Simulation summary

With MS-PBEl, we obtain for BaMo₆Te₈ (barium molybdenum telluride) [R3̄, #148] (remark: doubtful: the average over energy may be far from the value at the Fermi level itself, and can even change the other way) an average DOS within approximately ±0.4 eV of the Fermi level of 0.323 states/eV per atom. With GGA-PBEsol, we obtain for the point defect V(Pt)⁰ (next to 9 Pt and 3 W) in WPt₅ intermetallic [R32, #155] (24-atom host supercell) an average DOS within approximately ±0.4 eV of the Fermi level of 0.843 states/eV per atom. With r²SCAN, we obtain for BaScB₂O₆ [R3̄, #148] an average DOS within approximately ±0.4 eV of the Fermi level of 0.441 states/eV per atom. With vdW-DF3-opt2, we obtain for Pd2Ge [P31m] an average DOS within approximately ±0.4 eV of the Fermi level of 0.241 states/eV per atom. Calculations on the point defect Hf(Zr) in ZrIr₂Ni intermetallic [P4/mmm, #123] (with 12.5% hafnium) with r²SCAN yield an average DOS within approximately ±0.4 eV of the Fermi level of 0.738 states/eV per atom. With HISS, we obtain for Ti₆CN₂O₃ [P1̄, #2] an average DOS within approximately ±0.4 eV of the Fermi level of 0.306 states/eV per atom. With r²SCAN, we obtain for Zr6Co4AgAu [I4/mmm] (remark: doubtful: the cells may be in different spin or electronic states, so their differences needn't come from the stated change) an average DOS within approximately ±0.4 eV of the Fermi level of 1.090 states/eV per atom. With optB88-vdW, we obtain for the point defect Bᵢ⁰ in Sc₆ZnIn intermetallic [P4/mmm, #123] (32-atom host supercell) (remark: doubtful: the cell, or its vacuum, may be too small for this result) an average DOS within approximately ±0.4 eV of the Fermi level of 1.238 states/eV per atom. With vdW-DF3-opt2, we obtain for the point defect Mg(Hf) in Hf₂Ge (hafnium germanide) [I4/mcm, #140] (site fraction 1/16) an average DOS within approximately ±0.4 eV of the Fermi level of 0.564 states/eV per atom. With r²SCAN+SOC, we obtain for a neutral Ru vacancy in ZrRuPdGa [I-4m2] (32-atom cell) an average DOS within approximately ±0.4 eV of the Fermi level of 0.383 states/eV per atom. Calculations on the point defect Mg(Sn) in CaGa₂Sn intermetallic [Pnma, #62] (site fraction 1/8) with vdW-DF2 yield an average DOS within approximately ±0.4 eV of the Fermi level of 0.291 states/eV per atom. Calculations on the point defect S(P) in MgPt₅P (magnesium platinum phosphide) [P4/mmm, #123] (site fraction 1/4) with DFT-LDA yield an average DOS within approximately ±0.4 eV of the Fermi level of 0.387 states/eV per atom.